Computed values

We ran GGA-PBEsol on ordered Na$_{0.25}$K$_{0.75}$Br (space group Cmmm) and found that its bulk modulus is 17 GPa.

When RbScO$_{2}$ (space group P6$_{3}$/mmc) (under 6 GPa pressure) is calculated with HSE06, the calculated electronic band gap is 5.1 eV.

We ran SevenNet-l3i5 (machine-learned potential) on HgSnCl$_{6}$ (space group R$\bar{3}$) and found that its bulk modulus is 22 GPa.

When V$_{3}$W$_{5}$ (space group P4/mmm) (in the Ta$_{3}$W$_{5}$ lattice) is calculated with GGA-PBEsol, the DOS near E$_{F}$ (about ±0.2 eV) is 0.611 states/eV per atom.

When Zn3MoN4 (space group Pmn21) is calculated with HSE06, the calculated minimum direct energy gap is 3.556 eV.

We ran PET-OMat-S (machine-learned potential) on B$_{4}$NP$_{2}$Sb (space group P3m1) and found that its formation energy per atom is 0.2 eV/atom.

We ran r²SCAN+D3(BJ) on Tl$_{3}$Ga$_{3}$SeS$_{2}$Te$_{3}$ (space group P1) and found that its bulk modulus is 18 GPa.

We ran GGA-PBEsol on In2AlNSb2 (space group P3m1) (at 4 GPa) and found that its mean atomic volume is 24 Å³ per atom.

We ran WC on HfAg$_{2}$Au (space group I4/mmm) (remark: without LO-TO splitting) and found that its highest Γ-point phonon frequency is 180 cm⁻¹.

We ran MN12-SX on InGa$_{2}$P$_{3}$ (space group C222) and found that its calculated electronic band gap is 1.8 eV.

When GaAl$_{3}$N$_{3}$P (space group Cm) ((010) biaxial strain, ε = +3%) is calculated with HISS (remark: doubtful), the calculated minimum direct energy gap is 0.494 eV.

When Ti3WPt2 (space group P4/mmm) is calculated with HSE06, the DOS near E$_{F}$ (about ±0.2 eV) is 0.572 states/eV per atom.

When SiO2 (space group P21/c) is calculated with vdW-DF3-opt1, the calculated electronic band gap is 5.6 eV. When SiO2 (phase not stated) is measured, the band gap is 9.0 eV (indirect).

We ran GGA-PBEsol on Ba$_{2}$Mg$_{3}$O$_{5}$ (space group Immm) and found that its average electronic part of the relative permittivity is 4.121 and its directionally averaged long-wavelength refractive index is 2.030.

We ran r²SCAN on calcium peroxide (space group C2/c) (remark: without LO-TO splitting) and found that its highest Γ-point phonon frequency is 893 cm⁻¹.

We ran r²SCAN on Ag$_{5}$In (space group P2/m) and found that its mean atomic volume is 18 Å³ per atom.

When MgTaIr$_{2}$ (space group P4/mmm) is calculated with GGA-PBEsol (remark: without LO-TO splitting), the highest Γ-point phonon frequency is 309 cm⁻¹.

When methane (space group I$\bar{4}$3m) is calculated with r²SCAN+D3(BJ) (remark: doubtful: two programs disagree under rVV10), the lowest zone-center optical phonon frequency (negative if imaginary) is 187.7 cm⁻¹.

We ran spline MEAM (force field) on silicon (space group Ia$\bar{3}$) ((001) biaxial strain, ε = -3%) and found that its energy relative to the unstrained structure is 26.20 meV/atom and its average in-plane stress (tensile positive) is -7.769 GPa.

We ran optB86b-vdW on Mg5InGa (space group P4/mmm) and found that its calculated electronic band gap is 0.0 eV.

We ran GGA-PBEsol on Ti4Co7Ni (space group P2/m) and found that its mean atomic volume is 12 Å³ per atom.

When GeNb$_{2}$GaSb$_{2}$ (space group P$\bar{4}$m2) is calculated with HSE06, the DOS near E$_{F}$ (about ±0.2 eV) is 0.283 states/eV per atom, the G$_{VRH}$ is 103.2 GPa, the Young's modulus E in the Hill approximation is 248.1 GPa, the stiffness matrix element C11 is 236.3 GPa, the stiffness matrix element C12 is 96.19 GPa and the stiffness matrix element C13 is 74.36 GPa.

We ran r²SCAN+D3(BJ)-ATM on GaAsO$_{3}$ (space group R3m) and found that its hole effective mass (harmonic mean over directions) is 1.604 m₀.

When Cu$_{2}$Pb$_{3}$GeAs$_{6}$ (space group P1) is calculated with r²SCAN, the formation energy per atom is 0.0 eV/atom.

When ordered Sn$_{0.125}$Ge$_{0.75}$Si$_{0.125}$ (space group I$\bar{4}$) ((001) biaxial strain, ε = +2%) is calculated with r²SCAN, the perpendicular strain ε$_{⊥}$ along the (001) normal is -1.482 %.

When HfW$_{2}$N (space group P4/nmm) is calculated with HSE06, the DOS near E$_{F}$ (about ±0.2 eV) is 0.393 states/eV per atom.

We ran r²SCAN+rVV10 on PdNiGe (space group P4/nmm) (under uniaxial strain of +1% in the [110] direction) and found that its DOS near E$_{F}$ (about ±0.2 eV) is 0.160 states/eV per atom, its energy relative to the unstrained structure is 0.870 meV/atom and its uniaxial stress σ (positive in tension) is 2.070 GPa.

We ran GGA-PBEsol on W$_{3}$Ti (space group Pm$\bar{3}$n) and found that its mean atomic volume is 16 Å³ per atom.

When NbVO$_{5}$ (space group Pmn2$_{1}$) (ε$_{biax}$ = +2.4% in the (001) plane, all other strains zero) is calculated with r²SCAN, the average distance from each atom to its closest neighbor is 1.767 Å, the smallest first-neighbour distance of vanadium is 1.579 Å and the largest V–ligand distance in the first coordination shell is 1.752 Å.

We ran HSE06 on W$_{2}$GaC (space group P6$_{3}$/mmc) (under 6 GPa pressure) and found that its lowest zone-center optical phonon frequency (negative if imaginary) is 62.00 cm⁻¹.

We ran rigid-ion Morse (force field) on BaSr$_{2}$MgSi$_{2}$O$_{8}$ (space group P$\bar{3}$m1) (in the BaCa$_{2}$MgSi$_{2}$O$_{8}$ lattice) (remark: without LO-TO splitting) and found that its highest Γ-point phonon frequency is 984 cm⁻¹.

We ran GGA-PBEsol on Sr$_{2}$CrWO$_{6}$ double perovskite (space group I4/m) and found that its formation energy per atom is -2.6 eV/atom.